Calculated properties

With rev-vdW-DF2, we obtain for NbW₃Se₇S in Pm, No. 6 a volume of 20.8 Å³ per atom.

With hybrid DFT (HSE06), we obtain for Al₂O₃ in R3m, No. 160 a calculated band gap of 5.95 eV. Experimentally, Al2O3 (α (sapphire), R-3c) has a band gap of 8.8 eV.

Calculations on a 2D sheet of Hf₄TiSnS₁₂ in P-1, No. 2 (1 layer) with r2SCAN+D3(BJ) yield a mean distance to the nearest neighbour of 2.504 Å, a height between the outermost atoms of 2.919 Å, a lattice constant a of 7.228 Å and a lattice constant b of 9.515 Å.

With PBE+D3(BJ), we obtain for BiVC2 in P3m1 a density of states within about 0.2 eV of the Fermi level of 0.501 states/eV per atom.